Relaxed structures from a DFT study of SiH2(NHtBu)2 adsorbed on bare Si0.5Ge0.5(100), with buckled dimers (p(2×2))

They can include metastable forms and reference structures, such as a clean host or a free molecule. Learned potentials proposed many of the starting structures, and made any amorphous part.

A slab (C8Ge56H54N2Si57), relaxed in r2SCAN+rVV10 with the first 64 atoms held:
177
Lattice="15.6507 0 0 0 15.6507 0 0 0 34" pbc="T T F"
H 3.106 1.932 5.044
H 12.511 1.949 5.015
H 0.802 1.977 5.049
H 4.72 1.985 5.044
H 7.021 1.953 5.046
H 8.6 1.961 5.017
H 10.97 1.971 5.021
H 14.876 1.952 5.017
H 0.786 5.855 5
H 3.148 5.877 5.029
H 4.722 5.863 5.037
H 7.016 5.871 5.036
H 8.607 5.855 5.006
H 10.966 5.875 5.018
H 12.543 5.861 5.042
H 14.841 5.87 5.036
H 0.775 9.786 5.017
H 3.144 9.796 5.021
H 4.685 9.774 5.015
H 7.051 9.777 5.017
H 8.627 9.803 5.049
H 10.931 9.757 5.044
H 12.545 9.81 5.044
H 14.847 9.778 5.046
H 0.782 13.68 5.006
H 3.14 13.701 5.018
H 4.718 13.687 5.042
H 7.015 13.696 5.036
H 8.612 13.68 5
H 10.973 13.703 5.029
H 12.547 13.688 5.037
H 14.841 13.697 5.036
Si 1.956 1.956 5.959
Si 5.869 1.956 5.959
Ge 9.782 1.956 5.959
Ge 13.694 1.956 5.959
Ge 1.956 5.869 5.959
Si 5.869 5.869 5.959
Ge 9.782 5.869 5.959
Si 13.694 5.869 5.959
Ge 1.956 9.782 5.959
Ge 5.869 9.782 5.959
Si 9.782 9.782 5.959
Si 13.694 9.782 5.959
Ge 1.956 13.694 5.959
Si 5.869 13.694 5.959
Ge 9.782 13.694 5.959
Si 13.694 13.694 5.959
Ge 1.956 0 7.343
Si 5.869 0 7.343
Si 9.782 0 7.343
Si 13.694 0 7.343
Si 1.956 3.913 7.343
Ge 5.869 3.913 7.343
Ge 9.782 3.913 7.343
Ge 13.694 3.913 7.343
Si 1.956 7.825 7.343
Si 5.869 7.825 7.343
Ge 9.782 7.825 7.343
Si 13.694 7.825 7.343
Ge 1.956 11.738 7.343
Ge 5.869 11.738 7.343
Si 9.782 11.738 7.343
Ge 13.694 11.738 7.343
Ge 7.824 0.026 8.727
Ge 0.028 3.949 8.737
Si 3.888 3.934 8.709
Si 11.741 3.925 8.713
Si 3.91 7.739 8.67
Ge 0.004 7.844 8.721
Si 11.763 7.765 8.687
Si 3.914 11.751 8.726
Ge 7.849 11.779 8.742
Si 11.713 11.781 8.706
Si 3.939 15.594 8.694
Si 11.734 15.584 8.675
Ge 7.822 3.975 8.792
Ge 7.798 7.802 8.768
Ge 0.001 11.802 8.783
Ge 15.625 15.626 8.751
Ge 3.964 1.92 10.002
Ge 11.729 1.921 9.989
Si 15.629 1.972 10.027
Ge 3.938 9.724 9.98
Si 7.794 9.811 10.043
Ge 11.766 9.755 9.97
Si 7.795 1.989 10.074
Si 3.945 5.844 10.13
Si 15.625 9.813 10.056
Si 11.748 13.692 10.139
Ge 11.759 5.847 10.177
Si 7.802 5.899 10.246
Ge 15.647 5.906 10.225
Ge 3.949 13.68 10.194
Ge 7.79 13.734 10.23
Si 15.634 13.728 10.227
Si 13.701 1.984 11.314
Ge 1.936 1.936 11.376
Si 5.885 1.902 11.409
Ge 9.757 1.98 11.406
Ge 1.944 9.781 11.397
Si 5.874 9.787 11.368
Ge 9.771 9.757 11.377
Si 13.698 9.759 11.359
Si 13.674 13.699 11.547
Ge 2.022 5.876 11.618
Si 5.839 5.88 11.573
Si 13.7 5.875 11.637
Ge 9.812 13.717 11.62
Ge 9.774 5.878 11.663
Ge 1.942 13.738 11.653
Si 5.862 13.732 11.695
Si 13.747 0.094 12.766
Si 13.794 3.799 12.808
Si 5.811 7.91 12.834
Ge 5.958 3.837 12.893
Si 13.632 7.924 12.87
Si 5.914 11.641 12.862
Ge 13.735 11.659 12.877
Si 2.116 0.097 12.986
Si 5.867 0.128 12.954
Ge 9.667 0.115 12.972
Ge 1.889 3.833 12.99
Ge 9.66 3.819 13.032
Ge 2.119 7.884 13.037
Si 9.927 7.906 12.958
Ge 1.834 11.681 13.022
Ge 9.614 11.674 12.989
Si 0.083 0.984 13.618
Si 7.853 8.731 13.575
Si 11.678 10.76 13.636
Si 3.94 2.878 13.672
Si 0.017 8.778 13.651
Si 3.919 10.764 13.654
Si 11.818 3.18 13.906
Ge 11.796 0.735 14.002
Si 7.749 0.844 14.264
Ge 15.582 3.269 14.437
Ge 3.981 0.594 14.485
Ge 4.064 8.473 14.525
Ge 11.792 8.478 14.463
Ge 7.697 10.996 14.466
Ge 15.568 11.07 14.54
Ge 7.746 3.335 14.58
H 9.016 13.779 15.078
H 12.601 5.755 15.227
H 6.429 13.79 15.273
H 13.32 3.149 15.72
N 12.289 3.165 15.814
H 10.238 5.052 15.76
N 7.815 0.397 15.936
C 9.054 13.954 16.157
Si 11.853 1.423 16.258
H 13.93 5.273 16.298
C 12.862 5.504 16.258
C 6.55 13.962 16.347
H 9.973 14.505 16.377
H 7.498 1.142 16.541
H 9.097 12.979 16.645
C 7.835 14.745 16.624
C 10.546 4.682 16.74
H 5.681 14.525 16.694
C 12.025 4.338 16.761
H 6.565 12.987 16.84
H 10.52 1.498 16.899
H 12.672 6.39 16.864
H 9.921 3.823 16.99
H 12.871 0.963 17.238
H 10.351 5.469 17.469
C 7.953 15.018 18.122
H 13.519 3.607 18.159
C 12.475 3.927 18.159
H 8.864 15.582 18.338
H 7.095 15.595 18.476
H 11.859 3.119 18.558
H 7.984 14.082 18.681
H 12.383 4.78 18.832

A slab (C8Ge56H54N2Si57), relaxed in r2SCAN+rVV10 with the first 64 atoms held:
177
Lattice="15.6507 0 0 0 15.6507 0 0 0 34" pbc="T T F"
H 3.106 1.932 5.044
H 12.511 1.949 5.015
H 0.802 1.977 5.049
H 4.72 1.985 5.044
H 7.021 1.953 5.046
H 8.6 1.961 5.017
H 10.97 1.971 5.021
H 14.876 1.952 5.017
H 0.786 5.855 5
H 3.148 5.877 5.029
H 4.722 5.863 5.037
H 7.016 5.871 5.036
H 8.607 5.855 5.006
H 10.966 5.875 5.018
H 12.543 5.861 5.042
H 14.841 5.87 5.036
H 0.775 9.786 5.017
H 3.144 9.796 5.021
H 4.685 9.774 5.015
H 7.051 9.777 5.017
H 8.627 9.803 5.049
H 10.931 9.757 5.044
H 12.545 9.81 5.044
H 14.847 9.778 5.046
H 0.782 13.68 5.006
H 3.14 13.701 5.018
H 4.718 13.687 5.042
H 7.015 13.696 5.036
H 8.612 13.68 5
H 10.973 13.703 5.029
H 12.547 13.688 5.037
H 14.841 13.697 5.036
Si 1.956 1.956 5.959
Si 5.869 1.956 5.959
Ge 9.782 1.956 5.959
Ge 13.694 1.956 5.959
Ge 1.956 5.869 5.959
Si 5.869 5.869 5.959
Ge 9.782 5.869 5.959
Si 13.694 5.869 5.959
Ge 1.956 9.782 5.959
Ge 5.869 9.782 5.959
Si 9.782 9.782 5.959
Si 13.694 9.782 5.959
Ge 1.956 13.694 5.959
Si 5.869 13.694 5.959
Ge 9.782 13.694 5.959
Si 13.694 13.694 5.959
Ge 1.956 0 7.343
Si 5.869 0 7.343
Si 9.782 0 7.343
Si 13.694 0 7.343
Si 1.956 3.913 7.343
Ge 5.869 3.913 7.343
Ge 9.782 3.913 7.343
Ge 13.694 3.913 7.343
Si 1.956 7.825 7.343
Si 5.869 7.825 7.343
Ge 9.782 7.825 7.343
Si 13.694 7.825 7.343
Ge 1.956 11.738 7.343
Ge 5.869 11.738 7.343
Si 9.782 11.738 7.343
Ge 13.694 11.738 7.343
Ge 7.826 0.012 8.731
Ge 0.026 3.95 8.74
Si 11.735 3.92 8.715
Si 3.888 3.954 8.707
Ge -0.001 7.84 8.718
Si 3.912 7.75 8.676
Si 11.762 7.766 8.682
Si 3.917 11.741 8.721
Ge 7.853 11.771 8.749
Si 11.713 11.78 8.691
Si 3.941 15.587 8.688
Si 11.734 15.573 8.668
Ge 7.825 3.987 8.786
Ge 7.799 7.824 8.77
Ge 0.001 11.792 8.79
Ge 15.624 15.627 8.768
Ge 3.945 1.926 9.971
Ge 11.758 1.904 9.982
Si 15.624 1.982 10.044
Ge 3.948 9.731 9.995
Ge 11.763 9.764 9.955
Si 7.796 1.993 10.053
Si 3.93 5.859 10.143
Si 0.007 9.798 10.061
Si 7.783 9.817 10.078
Si 11.755 13.68 10.125
Ge 11.746 5.845 10.171
Si 7.789 5.914 10.232
Ge 15.634 5.906 10.227
Ge 3.955 13.67 10.179
Ge 7.796 13.722 10.248
Si 15.639 13.717 10.241
Si 13.701 9.739 11.313
Ge 1.947 1.937 11.38
Si 5.875 1.938 11.365
Ge 9.766 1.955 11.397
Si 13.701 1.965 11.36
Ge 1.967 9.761 11.396
Si 5.868 9.819 11.41
Ge 9.79 9.754 11.379
Si 13.665 13.75 11.547
Ge 1.999 5.91 11.63
Si 5.843 5.918 11.571
Ge 9.754 5.91 11.649
Si 13.669 5.86 11.633
Ge 9.836 13.701 11.621
Ge 1.964 13.721 11.651
Si 5.859 13.656 11.697
Si 13.646 0.106 12.842
Si 13.578 7.929 12.812
Ge 13.62 11.667 12.799
Si 5.809 0.094 12.867
Si 13.739 3.809 12.863
Ge 5.915 3.856 12.865
Si 5.773 7.927 12.862
Si 5.849 11.599 12.945
Si 2.12 0.089 12.971
Ge 9.939 0.062 13.036
Ge 1.805 3.863 12.983
Ge 9.651 3.858 13.023
Ge 2.103 7.934 13.028
Si 9.862 7.926 12.971
Ge 2.097 11.63 12.96
Ge 9.621 11.67 13.008
Si 0.049 0.919 13.584
Si 3.87 2.948 13.626
Si 11.734 2.939 13.648
Si 7.795 8.794 13.614
Si 7.835 0.953 13.656
Si 11.641 10.696 13.68
Si 15.578 8.545 13.897
Ge 15.636 10.994 14.009
Si 3.994 10.873 14.262
Ge 11.765 8.397 14.443
Ge 3.99 0.674 14.463
Ge 11.885 0.652 14.525
Ge 7.734 3.249 14.539
Ge 15.541 3.19 14.468
Ge 4.043 8.39 14.55
Ge 7.703 11.066 14.481
H 2.655 13.563 15.147
H 14.768 5.967 15.206
H 5.262 13.589 15.225
H 1.497 6.63 15.695
H 14.092 8.578 15.73
N 15.123 8.551 15.808
N 3.936 11.317 15.934
C 14.532 6.213 16.245
C 2.676 13.391 16.227
H 13.468 6.456 16.31
Si 15.592 10.284 16.262
C 5.189 13.413 16.303
H 4.216 10.557 16.539
H 1.777 12.831 16.498
C 3.927 12.614 16.631
H 6.078 12.86 16.612
C 1.216 7.003 16.682
C 15.394 7.365 16.738
H 2.647 14.368 16.715
H 14.724 5.321 16.841
H 5.181 14.388 16.797
H 1.858 7.854 16.917
H 1.278 10.178 16.892
H 14.592 10.749 17.259
H 1.419 6.214 17.406
C 14.981 7.77 18.149
C 3.883 12.329 18.131
H 13.942 8.104 18.177
H 2.992 11.749 18.385
H 4.767 11.764 18.44
H 15.618 8.565 18.542
H 3.862 13.26 18.698
H 15.077 6.909 18.813

A slab (C8Ge56H54N2Si57), relaxed in r2SCAN+rVV10 with the first 64 atoms held:
177
Lattice="15.6507 0 0 0 15.6507 0 0 0 34" pbc="T T F"
H 3.106 1.932 5.044
H 12.511 1.949 5.015
H 0.802 1.977 5.049
H 4.72 1.985 5.044
H 7.021 1.953 5.046
H 8.6 1.961 5.017
H 10.97 1.971 5.021
H 14.876 1.952 5.017
H 0.786 5.855 5
H 3.148 5.877 5.029
H 4.722 5.863 5.037
H 7.016 5.871 5.036
H 8.607 5.855 5.006
H 10.966 5.875 5.018
H 12.543 5.861 5.042
H 14.841 5.87 5.036
H 0.775 9.786 5.017
H 3.144 9.796 5.021
H 4.685 9.774 5.015
H 7.051 9.777 5.017
H 8.627 9.803 5.049
H 10.931 9.757 5.044
H 12.545 9.81 5.044
H 14.847 9.778 5.046
H 0.782 13.68 5.006
H 3.14 13.701 5.018
H 4.718 13.687 5.042
H 7.015 13.696 5.036
H 8.612 13.68 5
H 10.973 13.703 5.029
H 12.547 13.688 5.037
H 14.841 13.697 5.036
Si 1.956 1.956 5.959
Si 5.869 1.956 5.959
Ge 9.782 1.956 5.959
Ge 13.694 1.956 5.959
Ge 1.956 5.869 5.959
Si 5.869 5.869 5.959
Ge 9.782 5.869 5.959
Si 13.694 5.869 5.959
Ge 1.956 9.782 5.959
Ge 5.869 9.782 5.959
Si 9.782 9.782 5.959
Si 13.694 9.782 5.959
Ge 1.956 13.694 5.959
Si 5.869 13.694 5.959
Ge 9.782 13.694 5.959
Si 13.694 13.694 5.959
Ge 1.956 0 7.343
Si 5.869 0 7.343
Si 9.782 0 7.343
Si 13.694 0 7.343
Si 1.956 3.913 7.343
Ge 5.869 3.913 7.343
Ge 9.782 3.913 7.343
Ge 13.694 3.913 7.343
Si 1.956 7.825 7.343
Si 5.869 7.825 7.343
Ge 9.782 7.825 7.343
Si 13.694 7.825 7.343
Ge 1.956 11.738 7.343
Ge 5.869 11.738 7.343
Si 9.782 11.738 7.343
Ge 13.694 11.738 7.343
Ge 7.832 0.004 8.71
Si 11.735 3.919 8.729
Si 3.892 3.979 8.691
Ge 0.001 7.835 8.729
Si 3.912 7.759 8.68
Si 11.764 7.776 8.693
Si 3.914 11.741 8.711
Ge 7.855 11.74 8.737
Si 11.72 11.771 8.704
Si 3.936 15.611 8.683
Si 11.737 15.572 8.683
Ge 0.025 3.943 8.75
Ge 7.823 3.988 8.787
Ge 7.798 7.806 8.762
Ge 15.641 11.782 8.784
Ge 15.619 15.631 8.764
Ge 11.771 1.902 10.012
Ge 3.916 1.965 9.951
Si 7.811 1.976 10.03
Ge 3.939 9.743 10.004
Ge 11.778 9.762 9.993
Si 15.616 1.974 10.062
Si 3.935 5.865 10.149
Si 7.804 9.787 10.07
Si 15.617 9.798 10.072
Ge 3.929 13.682 10.149
Si 11.784 13.675 10.14
Si 7.796 5.911 10.246
Ge 11.758 5.852 10.183
Ge 15.637 5.897 10.246
Ge 7.845 13.709 10.199
Si 15.591 13.714 10.213
Si 5.866 1.962 11.29
Si 13.709 1.941 11.408
Ge 1.949 1.99 11.372
Ge 9.748 1.959 11.413
Ge 9.783 9.742 11.382
Si 13.703 9.749 11.39
Ge 1.939 9.78 11.392
Si 5.881 9.779 11.381
Ge 2.013 5.879 11.647
Si 5.845 5.923 11.588
Si 5.881 13.632 11.579
Ge 1.914 13.687 11.586
Ge 9.857 13.656 11.611
Si 13.673 13.726 11.607
Ge 9.761 5.929 11.661
Si 13.68 5.867 11.662
Si 5.98 0.059 12.715
Si 1.846 0.086 12.819
Ge 5.976 3.808 12.818
Si 13.693 0.109 12.884
Si 13.77 3.811 12.884
Si 5.792 7.947 12.882
Si 13.592 7.912 12.894
Si 5.963 11.631 12.859
Ge 13.753 11.655 12.9
Ge 9.995 0.014 13.026
Ge 1.802 3.822 13.019
Ge 9.708 3.861 13.026
Ge 2.063 7.918 13.024
Si 9.886 7.941 12.985
Ge 9.676 11.632 12.999
Ge 1.82 11.678 12.998
Si 7.943 0.968 13.626
Si 7.824 8.775 13.631
Si 3.928 10.825 13.563
Si 11.783 2.911 13.658
Si 15.61 8.777 13.653
Si 11.73 10.702 13.656
Ge 3.937 0.745 13.782
Si 3.943 3.182 13.915
Si 15.627 0.819 14.015
Ge 11.9 0.632 14.509
Ge 7.778 3.23 14.508
Ge 11.773 8.421 14.495
Ge 4.001 8.601 14.48
Ge 7.732 11.065 14.495
Ge 15.58 11.062 14.546
Ge 15.525 3.274 14.56
H 4.443 5.744 14.843
H 5.361 14.054 14.893
H 6.017 5.267 15.523
H 3.862 13.343 15.512
C 4.996 5.566 15.768
C 4.809 13.809 15.802
H 2.754 15.479 15.772
N 3.639 0.326 15.913
H 5.279 2.873 15.868
N 4.295 3.185 15.862
H 6.321 0.494 16.024
H 2.276 4.982 15.995
H 1.835 2.218 16.132
H 5.032 6.516 16.303
H 5.395 13.07 16.35
Si 3.208 1.927 16.572
C 4.306 4.534 16.635
C 4.571 15.036 16.67
C 5.868 0.128 16.949
C 2.867 4.944 16.913
H 2.865 5.943 17.351
H 6.585 15.108 17.423
H 5.716 0.974 17.628
H 2.367 4.277 17.62
H 6.128 4.013 17.686
H 2.937 14.104 17.755
C 5.109 4.333 17.917
H 3.366 1.931 18.037
C 3.884 14.608 17.966
H 5.174 5.287 18.442
H 4.524 13.902 18.495
H 4.649 3.612 18.593
H 3.693 15.451 18.631

The free adsorbate (C8H22N2Si), relaxed in r2SCAN+rVV10:
33
C8H22N2Si
Si 1.393 0.262 -0.76
H 1.565 1.159 -1.938
H 2.701 -0.351 -0.393
C 0.622 3.521 0.587
C -0.006 2.158 0.902
C -1.217 1.934 0
C -0.446 2.121 2.365
N 0.971 1.083 0.686
H -0.09 4.334 0.752
H 1.491 3.696 1.225
H 0.951 3.556 -0.453
H -1.675 0.964 0.199
H -1.958 2.717 0.171
H -0.937 1.961 -1.055
H -1.164 2.916 2.577
H 0.413 2.26 3.028
H -0.906 1.16 2.601
H 1.697 1.092 1.388
C -1.581 -2.474 -1.223
C -0.133 -2.185 -0.825
C 0.788 -3.258 -1.418
C -0.012 -2.194 0.697
N 0.232 -0.858 -1.339
H -2.25 -1.725 -0.797
H -1.692 -2.452 -2.31
H -1.892 -3.461 -0.875
H 0.714 -3.263 -2.508
H 1.826 -3.057 -1.149
H 0.523 -4.254 -1.055
H -0.652 -1.431 1.142
H 1.015 -1.997 1.013
H -0.301 -3.171 1.086
H 0.011 -0.764 -2.32
